First-principles data

Crystal & Space group & System & Method & Remark & Result \\
\hline
3C-SiC & F$\bar{4}$3m, No. 216 & Cu$_\text{C}$ center & r2SCAN & this charge state isn't settled & Q$_{Bader}$(Cu), q = +1 -1.26 e; Q$_{Bader}$(Cu), q = 0 -1.52 e \\
gaseous MoMeF2⁻ & - & quintet, anion of: difluoro(methyl)molybdenum & B2GP-PLYP-D3(BJ)//ωB97X-D3(BJ) & - & ΔE$_{elec}$(triplet − quintet) 0.27 eV \\
LuAuAl & P$\bar{6}$2m, No. 189 & r2SCAN-relaxed structure & r2SCAN + Boltzmann transport with a constant mean free path & not checked against measurements & three-axis-averaged transverse orbital Δρ/ρ(0) at Bℓ = 100 T nm (ℓ the mean free path) 1.9 %; three-axis-averaged transverse orbital Δρ/ρ(0) at Bℓ = 1000 T nm (ℓ the mean free path) 41 %; longitudinal orbital magnetoresistance Δρ/ρ at Bℓ = 100 T nm, averaged over three axes 0.80 %; longitudinal orbital magnetoresistance Δρ/ρ at Bℓ = 1000 T nm, averaged over three axes 14 % \\
In$_{3}$S$_{4}$ & Fd$\bar{3}$m, No. 227 & r2SCAN-relaxed structure & r2SCAN + Boltzmann transport with a constant mean free path & this method missed its lab check & apparent carrier density 1/(e·abs(⟨R$_{H}$⟩)) at 295 K 0.697 ×10²² cm⁻³; carrier Hall mobility normalised to a mean free path of 1 nm at 295 K 3.76 cm² V⁻¹ s⁻¹ \\
am-Ga$_{2}$O$_{3}$ & - & H atom (no metal; nearest O at 2.23 and 2.35 Å) with the most spin in its sphere at interstitial H (charge 0; as unbonded H; nearest metals Ga at 2.4 Å, Ga at 2.7 Å, Ga at 2.8 Å, Ga at 2.9 Å and Ga at 3.0 Å) & r2SCAN & a learned potential made the glass; this form is never the stable one in HSE06 & s-projected atomic spin population (PAW sphere) 0.351 electrons \\
cluster of 2 Cu atoms on a MoS$_{2}$ monolayer & - & most stable isomer lying flat on the surface & r2SCAN+rVV10 & - & smallest Cu-Cu separation within the cluster 2.32 Å; nearest-neighbor distance to a surface S atom 2.25 Å; net Bader charge of the cluster 0.53 e; Hirshfeld-partitioned net spin moment on the supported cluster 0.0 Bohr magnetons; binding energy of the cluster to the surface, relative to the free cluster in the same frozen geometry (positive if bound) 1.87 eV \\
gas-phase reaction SbH2Et → SbH + C2H6 & - & - & transition-state theory on ωB97M(2)//PBE0-D3(BJ) & not checked against measurements; the products need a change of spin & log10 k∞ (s⁻¹) at 200 °C -6.6; log10 k∞ (s⁻¹) at 300 °C -3.0; log10 k∞ (s⁻¹) at 400 °C -0.5 \\
Ag & Fm$\bar{3}$m, No. 225 & free-standing [111] nanowire (d = 0.77 nm), 19 atoms per unit cell, T = 300 K, transport along the wire axis & PBEsol + non-self-consistent spin-orbit coupling on rescaled r2SCAN geometries & not checked against measurements & conductance in the ballistic limit 5.59 G₀; Sharvin conductance per unit area 0.961 ×10¹⁵ S/m²; ballistic conductance per area normalized to the bulk value 1.09; relative conductivity σ/σ$_{bulk}$ (constant-τ approximation, same τ for both) 0.785 \\